Computed values

model 2 of the a-SiO2/a-InGaZnO4 interface with a nearby oxygen vacancy, 2.3 Å into the amorphous InGaZnO4 from interface 1, total charge +2, reaction: H in the O vacancy + H on a nearby anion → the vacancy + H2
functional: r2SCAN + transition-state theory with a kT/h prefactor
remark: one path at one site in one model; an end point may not be fully relaxed; may include a change elsewhere in the stack; the reactants have a lower arrangement; not checked against measurements
lg(kf/s⁻¹), ZPE-corrected, at 125 °C: 2.1
lg(kf/s⁻¹), ZPE-corrected, at 400 °C: 6.8

self-trapped-hole peroxide center with net charge +2 in amorphous In-Ga mixed oxide ([In]:[Ga] = 1:5), within a few Å of a VBM O site (initial bond lengths: O–Ga 1.86 Å, O–In 2.03 and 2.13 Å), EF = E_CBM, vs. defect-free film
functional: HSE
remark: a learned potential made the glass; not checked against measurements, and a related check on crystals missed; one site in one model
formation energy at charge +2: 3.81 eV

reaction Sc(Me-amd)Cp2* → ScCp2* + Me-amd* on Al/Sc-terminated Al3Sc(111), Me-amd: N,N'-dimethylacetamidinate
functional: harmonic transition-state theory on optB88-vdW//rev-vdW-DF2
remark: the same calculation in rev-vdW-DF2 missed its lab check on barriers; only an estimate, as no saddle converged
log10 of the forward rate constant in s⁻¹ at 200 °C: 9.9
log10 of the forward rate constant in s⁻¹ at 300 °C: 10.3
log10 of the forward rate constant in s⁻¹ at 400 °C: 10.6
log₁₀(k_−1/s⁻¹), reverse step, per site with θ = 1 for each reacting adsorbate, T = 300 °C: 7.6
log10 of the probability of reaction per surface impingement from the gas at 300 °C: 0.0

[Co(C3H4N2)(H2O)5]²⁺(aq) + C3H4N2(aq) ⇌ [Co(C3H4N2)2(H2O)4]²⁺(aq) + H2O, ligand, in any protonation state: imidazole
functional: LC-ωPBE-D3(BJ)/SMD//B3LYP-D4 with no outer waters
remark: the same calculation in ωB97M-V/SMD missed its lab check; the method's mean absolute error on like measurements is 8.8 log units
log10 of the association constant at 25 °C: 4.6

gaseous Sn(hmds), name: (bis(trimethylsilyl)amido)tin
functional: binary-encounter-Bethe (BEB) theory on Hartree-Fock orbitals with an ωB97M-V threshold
remark: not checked against measurements
Maxwell-averaged electron ionisation rate coefficient ⟨σv⟩ at Te = 2 eV: 2e-15 m³/s
Maxwell-averaged electron ionisation rate coefficient ⟨σv⟩ at Te = 3 eV: 9.9e-15 m³/s
Maxwell-averaged electron ionisation rate coefficient ⟨σv⟩ at Te = 5 eV: 4.9e-14 m³/s
Maxwell-averaged electron ionisation rate coefficient ⟨σv⟩ at Te = 10 eV: 2.3e-13 m³/s

an O vacancy near the interface of amorphous ZrO2 on amorphous Al2O3, 0.3 Å into the amorphous Al2O3 from interface 2, at a site bonded to 1 Al + 2 Zr
functional: HISS
remark: one site in one model; the defect moves or rebonds away from this site; not converged with the cell's size; a lower structure may be missing; the same calculation in HSE06 missed its lab check
(+2/0) charge transition level above the a-ZrO2 VBM: 5.24 eV

the gas-phase dissociation CHFClBr → CHFBr + Cl
functional: ωB97M-V//ωB97X-D3(BJ)
remark: not checked against measurements
bond dissociation energy D_0: 3.48 eV

aqueous reaction H2O2 + H16Si10 (SMILES [SiH2]1[SiH]2[SiH2][SiH]3[SiH2][SiH]1[SiH2][SiH]([SiH2]2)[SiH2]3) → H2O + H16OSi10 (SMILES O[SiH]1[SiH]2[SiH2][SiH]3[SiH2][SiH]([SiH2]2)[SiH2][SiH]1[SiH2]3), in pure water, 1 M undissociated molecules, continuum solvation only
functional: ωB97M-V/C-PCM//B3LYP-D4
remark: checked against only a few measurements
free energy of reaction ΔGr (T = 25 °C): -399.1 kJ mol⁻¹

a single Mo adatom on one layer of pseudomorphic Re on Ru(0001)
functional: transition-state theory on r2SCAN+rVV10
remark: not checked against measurements; the added element's arrangement is assumed
hopping rate per path in the easiest direction at 25 °C: 22000 s⁻¹
hopping rate per path in the easiest direction at 100 °C: 930000 s⁻¹
hopping rate per path in the easiest direction at 250 °C: 6.8e+07 s⁻¹
hopping rate per path in the easiest direction at 400 °C: 7.4e+08 s⁻¹

antipolar orthorhombic (Pbca) ZrO2 with Y on 6.25% of the cation sites and compensating vacancies on 1.56% of the O sites, clamped to the polar phase's (111) plane at 0% biaxial strain, in its own lowest orientation, one quasi-random Zr30Y2O63 cell
functional: HSE06 on r2SCAN+rVV10 geometries
remark: not checked against measurements
total energy relative to the ferroelectric orthorhombic (Pca2_1) film: -2.6 meV per formula unit

the gas-phase dissociative ionization e⁻ + BH2Br → BH2 + Br⁺ + 2 e⁻
functional: r2SCAN-D4//ωB97X-D3(BJ)
remark: not checked against measurements
thermochemical threshold at 0 K: 16.31 eV

hydroxylated (-111) surface of monoclinic HfO2 with 2.3 terminal OH/nm² and 2.3 bridging OH/nm², band of the Zn-O stretch of O bonded to two Hf and Zn (mixed with the motion of the slab's own bonds; 2 modes per cell) at the reacting site after the step O-H* + ZnEt2 → O-ZnEt* + C2H6, 1.3 nm² surface cell
functional: r2SCAN+rVV10
remark: such values missed their lab check in r2SCAN+rVV10; the product may have lower forms; less sure, as it couples to atoms that were held
ω_harm (intensity-weighted mean): 681 cm^-1
harmonic wavenumber after deuteration (H → D): 682 cm^-1

gaseous AlOI, name: iodooxoaluminium
functional: ωB97X-D3(BJ)
zero point energy (ZPE): 0.112 eV

NH2 adsorbate on a bare α-MoO3(010) slab, 0.77 intact molecules per nm²
functional: ωB97M-V//r2SCAN+rVV10
remark: not checked against measurements
adsorption energy, negative when adsorption is favourable: -0.70 eV

the gas-phase ion-pair formation e⁻ + RuMe4 → RuMe3⁺ + CH3⁻ + e⁻
functional: ωB97M-V//ωB97X-D3(BJ)
remark: not checked against measurements
thermochemical threshold at 0 K: 9.92 eV

the gas-phase ligand exchange MoO2Br2 + Al(CH3)3 → MoO2(CH3)Br + Al(CH3)2Br
functional: transition-state theory with Eckart tunneling on PBE0-D3(BJ)//ωB97X-D3(BJ)
remark: not checked against measurements; overstated, as the saddle lies below the reactants
log10 rate constant (cm3 molecule-1 s-1, 100 °C, high-P limit): -10.7
log10 rate constant (cm3 molecule-1 s-1, 200 °C, high-P limit): -11.6
log10 rate constant (cm3 molecule-1 s-1, 300 °C, high-P limit): -12.2
log10 rate constant (cm3 molecule-1 s-1, 400 °C, high-P limit): -12.6